Calculated properties

Within MS1, PdTe2 (P-3m1) (+1% uniaxial strain along [11-20]) is found to have a DOS within ~0.2 eV of E_F of 0.463 states/eV per atom, an average band velocity magnitude at E_F of 6.695 10⁵ m/s, a strain energy of 0.639 meV/atom and a uniaxial tensile stress (negative in compression) of 0.901 GPa.
body-centered tetragonal In (uniaxial strain ε = -1% along [001]) was studied in HISS, where its DOS within ~0.2 eV of E_F equals 0.369 states/eV per atom and its average band velocity magnitude at E_F equals 17.91 10⁵ m/s.
Within mBEEF, LaRuZnB₂ (I4̄m2, No. 119) is found to have a DOS within ~0.2 eV of E_F of 0.591 states/eV per atom.
Au5Sn (R32) (+1.5% uniaxial strain along [0001]) was studied in WC, where its DOS within ~0.2 eV of E_F equals 0.276 states/eV per atom.
Within LAK, half-Heusler MgPtSb (+0.5% equibiaxial strain in (110)) is found to have a DOS within ~0.2 eV of E_F of 0.397 states/eV per atom, an average band velocity magnitude at E_F of 8.350 10⁵ m/s, a strain energy of 0.488 meV/atom and a ⟨σ_∥⟩ (tension positive) of 0.734 GPa.
Cu2GeTe3 (Imm2) was studied in LDA, where its DOS within ~0.2 eV of E_F equals 0.177 states/eV per atom.
Zr₂Si (I4/mcm, No. 140) was studied in HISS, where its DOS within ~0.2 eV of E_F equals 0.356 states/eV per atom.
Within MS2, In₃NAsSb (P3m1, No. 156) (uniaxial strain ε = +0.5% along [11̄00]) is found to have a DOS within ~0.2 eV of E_F of 0.167 states/eV per atom.
ordered Hf₀.₅Zr₀.₂₅Ti₀.₂₅N (Pmmm, No. 47) was studied in TM, where its DOS within ~0.2 eV of E_F equals 0.361 states/eV per atom.
TaNiSi (C2/m) was studied in PBEsol, where its DOS within ~0.2 eV of E_F equals 0.458 states/eV per atom, its G_VRH equals 97.93 GPa, its Hill Young's modulus E_H equals 257.8 GPa, its directionally averaged bare plasma frequency equals 3.706 eV, its direction-averaged ρλ equals 14.85 10⁻¹⁶ Ω m² and its Poisson's ratio (Hill) equals 0.316.
Ta2Pd (P4/nmm) was studied in HSE06, where its DOS within ~0.2 eV of E_F equals 0.653 states/eV per atom.
Within AM05, Lu₂AgC (R3̄m, No. 166) is found to have a DOS within ~0.2 eV of E_F of 0.834 states/eV per atom and an average band velocity magnitude at E_F of 3.350 10⁵ m/s.